First-principles data

Al3B2As5 (Imm2, No. 44) | r²SCAN | effective mass of electrons 0.31 m0
SrZrSi2O7 (C2, No. 5) | optB88-vdW | effective mass of electrons 2.50 m0
HfPtO4 (I4_1md, No. 109) | LDA | effective mass of electrons 0.97 m0
MgCdZn2S4 (P-42m) | HLE17 | effective mass of electrons 0.26 m0